B₄O₅S (P1); r2SCAN+rVV10; magnetic moment per atom 0.0 Bohr magnetons per atom